* (111)-plane intrinsic stacking fault in a random GaAs0.75Sb0.25 solid solution with the zinc blende structure, no segregation: PBEsol on r2SCAN geometries (remark: the same calculation in r2SCAN missed its lab check) stacking fault energy 45.0 mJ/m²
* In on Ga's site in free-standing monolayer GaS: dielectric-dependent range-separated hybrid r2SCAN (remark: the defect holds the carrier little better than the perfect sheet does; such values missed their lab check) (+/2+) double donor level above the valence band -0.38 eV, (+/2+) double donor level below the conduction band 4.68 eV, (+2/+1) charge transition level relative to the vacuum level -7.72 eV, (0/+) donor level above the valence band 0.23 eV, (0/+) donor level below the conduction band 4.06 eV, (+1/0) charge transition level relative to the vacuum level -7.11 eV
* PtS2 on GaS (antiparallel heterobilayer, AbbA BaC stacking), stacking listed bottom to top, anions in uppercase, layers strained to a common in-plane lattice constant: optB86b-vdW (remark: not checked against measurements; sensitive to the choice of valence shells) spacing of the atomic planes bounding the van der Waals gap 3.074 Å
* S_ad on IrAl(110) (mixed Al/Ir termination), S coverage 2.0 atoms/nm², lowest-energy site: r2SCAN+rVV10 on rescaled rev-vdW-DF2 geometries (remark: the same calculation in rev-vdW-DF2 missed its lab check on pure metals) E_ads(S) vs. H2S(g) − H2(g) (exothermic if < 0) -1.57 eV